Simulation summary

Calculations on a V_O–2H complex near the o-Hf0.5Zr0.5O2(100)/a-SiO2 interface (within orthorhombic-phase Hf0.5Zr0.5O2 at a distance of 5.9 Å from interface 1) with DFT (r2SCAN) (remark: one site in one model; the passivant doesn't stay bonded at the defect; not checked against measurements) yield a binding energy (positive if bound) relative to 2 separate atoms of interstitial H 6.2 Å into the orthorhombic Hf0.5Zr0.5O2 (Fermi level at the VBM of orthorhombic Hf0.5Zr0.5O2) of -0.15 eV.